Simulation summary

Calculations on Na2YAsO4 (P2/m) with optB86b-vdW yield a formation energy of -2.2 eV per atom.